α-cristobalite SiO₂(101) surface with 4.9 single silanol groups per nm², band of the O-H stretch of weakly hydrogen-bonded OH bonded to Hf and Si (one mode per cell) at the reacting site after the step Ge-O-H* + Hf(NMe2)4 → Ge-O-Hf(NMe2)3* + HNMe2 (earlier: GeCl4 binds at O-H and loses Cl as HCl, then H2O replaces the grafted group's Cl with OH, releasing HCl (three times)), supercell cross-section 1.6 nm² by DFT (PBEsol) (remark: such values missed their lab check in r2SCAN+rVV10; the product may have lower forms) => harmonic wavenumber 3521 cm-1